Q: What does r2SCAN give for GeSiO(PO4)2 (P1)?
A: The G is 54 GPa and the Young's modulus of elasticity is 125 GPa.